Computed values

Ga2AlAs3 [Imm2], +1.6% biaxial strain in the (001) plane | PET-OMat-S (machine-learned potential) | average volume per atom 24.1 Å³/atom
InCu3O2 [R-3m] | DFT-PBEsol | average volume per atom 15.2 Å³/atom
Zn2HfSnO6 [R3] | DFT-PBEsol | calculated energy gap 2.39 eV
BeSc2P2Te [P-6m2] | GW (G₀W₀@PBE) | calculated energy gap 1.34 eV
L12 PtNi3 | DFT-PBEsol | average volume per atom 11.7 Å³/atom
MoCo2Si [Fm-3m], on the lattice of CrCo2Si | DFT-r2SCAN | N(E) within ~0.2 eV of E_F 0.281 states/eV per atom | ⟨v_F⟩ 3.814 10⁵ m/s | spin polarisation in the vicinity of the Fermi level 70.94 % | largest local magnetic moment (spin contribution) 1.428 μB
ordered Ge0.25Si0.75C [P3m1], -1.5% biaxial strain in the (0001) plane, other dimensions held | DFT-PBEsol (remark: without LO-TO splitting) | top zone-centre optical mode 919 cm^-1
NiPt3Pd2Au2 [Fmm2], +2.25% biaxial strain in the (010) plane | DFT-PBE | N(E) within ~0.2 eV of E_F 1.432 states/eV per atom | spin polarisation in the vicinity of the Fermi level -46.41 % | largest local magnetic moment (spin contribution) 0.862 μB | mean in-plane stress σ_∥ (positive = tensile) 5.892 GPa